Computed values

Ca₂O₄Sn(111) slab (Pbam) by DFT-r2SCAN (remark: on (111), next to Ca and O) -> r2SCAN energy of H₂ fragments coadsorbed on neighboring sites -0.33 eV
Ag₁₀FO₁₆P₄Tc (I4̄) by DFT-HSE06 -> calculated E_gap 2.4 eV